Simulation summary

compound & theory & remark & E$_{a}$ relative to separately adsorbed reactants [eV] \\
\hline
surface reaction CCHCCHCHO(ads) + O(ads) → CCHCCHCO(ads) + OH(ads) on Ru(0001) & rev-vdW-DF2 & this method missed its lab check & 1.55 \\